First-principles data

Within r2SCAN+rVV10, cubic SrO(100) on top of rhombohedral MgCN$_{2}$(01$\bar{1}$2) is found to have a W$_{sep}$ of 0.490 J m⁻², a shortest interfacial contact distance of 2.00 Å and an interfacial dipole shift of -0.645 eV. a vertical ZrSe$_{2}$/PdS$_{2}$ heterostructure of monolayers was studied in HSE06 with r2SCAN's spin-orbit shift, where its computed E$_{g}$(PdS$_{2}$) equals 2.21 eV and its computed E$_{g}$(ZrSe$_{2}$) equals 1.08 eV. Pb deposited on a-Al$_{2}$O$_{3}$ was studied in r2SCAN with HSE06 band edges (remark: a learned potential made the glass; doubtful), where its p-type barrier height equals 4.21 eV. Within r2SCAN+rVV10 with HSE06 band edges, P4/nmm LaOCl(001) on Fd-3m Ge(100) is found to have a ΔE$_{v}$ (LaOCl relative to Ge) of -2.46 eV and a ΔE$_{c}$ (LaOCl relative to Ge) of 2.47 eV. β-Al1.5In0.5O3/β-Al1.5Ga0.5O3 on β-Al0.5Ga1.5O3(−201) was studied in a dielectric-dependent hybrid+SOC, where its ΔE$_{c}$ (β-Al$_{1.5}$Ga$_{0.5}$O$_{3}$ relative to β-Al$_{1.5}$In$_{0.5}$O$_{3}$) equals 0.281 eV, its computed E$_{g}$(β-Al$_{1.5}$In$_{0.5}$O$_{3}$) equals 6.10 eV and its computed E$_{g}$(β-Al$_{1.5}$Ga$_{0.5}$O$_{3}$) equals 6.79 eV. Ca$_{3}$CdHf$_{4}$O$_{12}$ (R3) was studied in r²SCAN, where its net magnetic moment μ equals 0.0 μB per atom. Within HSE06+SOC, the junction between In$_{x}$Ga$_{1-x}$As (x = 0.9375) and AlAs$_{1-x}$Sb$_{x}$ (x = 0.625), pseudomorphic on In$_{0.75}$Al$_{0.25}$As(001) is found to have a ΔE$_{c}$ (AlAs$_{0.375}$Sb$_{0.625}$ relative to In$_{0.9375}$Ga$_{0.0625}$As) of 1.14 eV, a ΔE$_{v}$ (In$_{0.9375}$Ga$_{0.0625}$As relative to AlAs$_{0.375}$Sb$_{0.625}$) of 0.00951 eV, a computed E$_{g}$(In$_{0.9375}$Ga$_{0.0625}$As) of 0.333 eV and a computed E$_{g}$(AlAs$_{0.375}$Sb$_{0.625}$) of 1.48 eV. P63mc CdS(10-10) on P-3m1 La2O3(01-11) was studied in r2SCAN+rVV10, where its W$_{sep}$ equals 0.733 J m⁻², its shortest interfacial contact distance equals 2.18 Å and its interfacial dipole shift equals 1.56 eV.